Calculated properties

HfO$_2$ (polar orthorhombic, No. 29) doped with La and P on 3.12% and 3.12% of the cation sites respectively, stress-free, one quasi-random Hf30LaPO64 cell; r2SCAN+rVV10 (remark: not checked against measurements); B$_H$: 208 GPa; Hill-averaged shear modulus: 104 GPa
HfO$_2$ (polar orthorhombic, No. 29) doped with Ca and Nb on 6.25% and 12.5% of the cation sites respectively, stress-free, one quasi-random Hf26Nb4Ca2O64 cell; DFT-r2SCAN (remark: not checked against measurements); B$_H$: 199 GPa; Hill-averaged shear modulus: 101 GPa